Calculated properties

Ca2NiN2 in I4/mmm was studied in r²SCAN, where its conduction-band density-of-states effective mass equals 9.2 m_0, its effective conduction band density of states (300 K) equals 7e+20 cm⁻³, its energy distance to the next-lowest conduction band with the same spin orientation equals 0.00 eV, its effective hole mass equals 1.0 m_0, its hole density-of-states effective mass equals 1.3 m_0 and its effective valence band density of states (300 K) equals 3.9e+19 cm⁻³.
rhombohedral V3SnCl8 in R-3m was studied in r2SCAN+U+rVV10, where its conduction-band density-of-states effective mass equals 5.2 m_0, its effective conduction band density of states (300 K) equals 3e+20 cm⁻³, its energy distance to the next-lowest conduction band with the same spin orientation equals 0.01 eV, its effective hole mass equals 5.8 m_0, its hole density-of-states effective mass equals 5.3 m_0 and its effective valence band density of states (300 K) equals 3.1e+20 cm⁻³.
orthorhombic IrK2RbO2 in Pnnm was studied in r²SCAN, where its conduction-band density-of-states effective mass equals 25 m_0, its effective conduction band density of states (300 K) equals 3.1e+21 cm⁻³, its energy distance to the next-lowest conduction band with the same spin orientation equals 0.00 eV, its hole density-of-states effective mass equals 38 m_0, its effective valence band density of states (300 K) equals 5.9e+21 cm⁻³ and its separation of the two highest valence bands in the VBM spin channel equals 0.00 eV.
Within r2SCAN+rVV10, tetragonal TlRb3Br4 in I4/mmm is found to have a conduction-band density-of-states effective mass of 1.3 m_0, an effective conduction band density of states (300 K) of 3.6e+19 cm⁻³, an energy offset of the second conduction band from the first of 0.00 eV, an effective hole mass of 0.71 m_0, a hole density-of-states effective mass of 1.6 m_0 and an effective valence band density of states (300 K) of 4.9e+19 cm⁻³.
rhombohedral AgFeC2O6 in R-3 was studied in r2SCAN+U, where its conduction-band density-of-states effective mass equals 14 m_0, its effective conduction band density of states (300 K) equals 1.3e+21 cm⁻³, its energy distance to the next-lowest conduction band with the same spin orientation equals 0.01 eV, its effective hole mass equals 6.0 m_0, its hole density-of-states effective mass equals 9.7 m_0 and its effective valence band density of states (300 K) equals 7.6e+20 cm⁻³.
Na3PdH5 in P4/mbm was studied in r²SCAN, where its conduction-band density-of-states effective mass equals 1.0 m_0, its effective conduction band density of states (300 K) equals 2.6e+19 cm⁻³, its energy offset of the second conduction band from the first equals 0.00 eV, its effective hole mass equals 1.1 m_0, its hole density-of-states effective mass equals 1.2 m_0 and its effective valence band density of states (300 K) equals 3.1e+19 cm⁻³.
orthorhombic TiAlFeO5 in Cmc21 was studied in r2SCAN+U, where its conduction-band density-of-states effective mass equals 7.6 m_0, its effective conduction band density of states (300 K) equals 5.2e+20 cm⁻³, its energy distance to the next-lowest conduction band with the same spin orientation equals 0.00 eV, its effective hole mass equals 3.8 m_0, its hole density-of-states effective mass equals 5.0 m_0 and its effective valence band density of states (300 K) equals 2.8e+20 cm⁻³.
tetragonal TcRb2Cl5F in I4mm was studied in r2SCAN+rVV10, where its conduction-band density-of-states effective mass equals 15 m_0, its effective conduction band density of states (300 K) equals 1.4e+21 cm⁻³, its energy distance to the next-lowest conduction band with the same spin orientation equals 0.07 eV, its effective hole mass equals 3.2 m_0, its hole density-of-states effective mass equals 4.3 m_0 and its effective valence band density of states (300 K) equals 2.2e+20 cm⁻³.
monoclinic YPm2Li3S6 in C2/m was studied in r²SCAN, where its conduction-band density-of-states effective mass equals 1.2 m_0, its effective conduction band density of states (300 K) equals 3.3e+19 cm⁻³, its energy offset of the second conduction band from the first equals 0.54 eV, its effective hole mass equals 0.97 m_0, its hole density-of-states effective mass equals 2.3 m_0 and its effective valence band density of states (300 K) equals 8.9e+19 cm⁻³.
tetragonal Np2SrN4 in I41/amd was studied in r²SCAN, where its conduction-band density-of-states effective mass equals 5.7 m_0, its effective conduction band density of states (300 K) equals 3.4e+20 cm⁻³, its energy distance to the next-lowest conduction band with the same spin orientation equals 0.00 eV, its separation between the spin-up and spin-down conduction band minima equals 0.56 eV, its effective hole mass equals 2.8 m_0 and its hole density-of-states effective mass equals 2.7 m_0.
orthorhombic C8H9ClO2 in Pnma was studied in r2SCAN+rVV10, where its conduction-band density-of-states effective mass equals 7.2 m_0, its effective conduction band density of states (300 K) equals 4.9e+20 cm⁻³, its energy offset of the second conduction band from the first equals 0.00 eV, its effective hole mass equals 2.6 m_0, its hole density-of-states effective mass equals 2.7 m_0 and its effective valence band density of states (300 K) equals 1.1e+20 cm⁻³.
LiCdF4 in P-1 was studied in r²SCAN, where its conduction-band density-of-states effective mass equals 8.7 m_0, its effective conduction band density of states (300 K) equals 6.4e+20 cm⁻³, its energy distance to the next-lowest conduction band with the same spin orientation equals 0.00 eV, its separation between the spin-up and spin-down conduction band minima equals 4.40 eV, its effective hole mass equals 7.1 m_0 and its hole density-of-states effective mass equals 5.7 m_0.